| Compound | Space group | Theory | States at the Fermi level [per eV per atom] |
|---|---|---|---|
| ScAg8In2 | C2/m | r2SCAN meta-GGA | 0.35 |